crystal	symmetry	system	method	remark	result
neodymium manganese silicide NdMn4Si2	P42/mnm, no. 136	(2 1 1) facet	r2SCAN	-	surface energy per unit area 1.53 J/m²
titanium tin oxide Ti4SnO10	P-1, no. 2	-	TASK	-	calculated smallest vertical gap minus fundamental gap at the TASK level 0.00 eV
Ti-Cu-Zn compound TiCu3Zn	Cmcm, no. 63	-	r2SCAN	-	crystal density 7.91 g/cm^3; energy relative to the most stable decomposition products 22 meV/atom; energy of cohesion 3.70 eV atom⁻¹; density of states at the Fermi level 0.28 per eV per atom
Ti3CN2	Immm, no. 71	-	r2SCAN	-	V/N 9.7 Å³/atom
fergusonite NbLuO4	-	-	HSE06	-	formation energy -3.25 eV atom⁻¹
titanium gallium silicide TiGaSi	Cmcm, no. 63	(0 1 0) facet	r2SCAN	-	energy of fluorine adsorption with the regularized-restored SCAN (r²SCAN) functional -2.02 eV
GaSi3C3N	Pm, no. 6	He interstitial defect	r2SCAN	-	change in total magnetic moment of the cell on adding one He atom 0.00 μ_B
La-Au-Ga compound LaAu11Ga	C2/m, no. 12	-	r2SCAN	-	formation energy -0.28 eV atom⁻¹
aluminum antimonide AlSb	F-43m, no. 216	(1 1 0) facet	r2SCAN	-	molecular H2O adsorption energy (DFT, r2SCAN) -1.13 eV
bismuth indium sulfide BiIn3S6	P21/m, no. 11	(1 0 0) facet	r2SCAN+rVV10	-	IP 6.43 eV
BaSb2P	C2/m, no. 12	-	r2SCAN+rVV10	-	shear modulus μ 20 GPa; E 50 GPa
(1 1 0)-oriented Heusler InAu2Sc surface	-	-	r2SCAN	-	surface energy per unit area 1.06 J/m²
palladium niobium nitride PdNb31N32	Pm-3m, no. 221	-	r2SCAN	-	crystal density 8.28 g/cm^3; energy relative to the most stable decomposition products 262 meV/atom; energy of cohesion 6.61 eV atom⁻¹; density of states at the Fermi level 0.48 per eV per atom
Ga3AsTe2Se	Cm, no. 8	-	r2SCAN+rVV10	-	crystal density 5.40 g/cm^3; energy relative to the most stable decomposition products 18 meV/atom; energy of cohesion 3.28 eV atom⁻¹
gadolinium scandium oxide Gd3ScO6	Ia-3, no. 206	-	r2SCAN	-	bulk modulus B_0 146 GPa
In-Bi compound In2Bi	P63/mmc, no. 194	(10-11) facet	r2SCAN+rVV10	perhaps lowered by a distortion	surface energy per unit area 0.49 J/m²